theta-aluminum oxide, F–Hf defect pair (F_O–Hf_Al), charge -1, spin 1/2, on the O site with 3 Al at a mean 1.83 Å and the Al site with 6 O at a mean 1.93 Å, about C1 symmetry, nucleus: Al with 3 O at 1.80 to 1.89 Å, 2.8 Å from the atom with the most spin; r2SCAN on HSE06 geometries; ²⁷Al CQ: -11.7 MHz; Voronoi spin population of the atom: 0.080 electrons